DFT results

cancrinite-type SiO2 at 3 bar and 480 K, 10% SF6 in N2, emptied to 0.02 bar; the DFT code (rVV10); working capacity Δq 0.390 mmol/g; share released 38.7 %